Simulation summary

Ag_5 cluster on the hydroxylated (-111) surface of monoclinic HfO2 with 2.3 nm⁻² terminal OH and 2.3 nm⁻² bridging OH, unreacted with the surface / r2SCAN+rVV10 (remark: this method missed its lab check) / energy of the heaped or upright form less the flat-lying form: 0.25 eV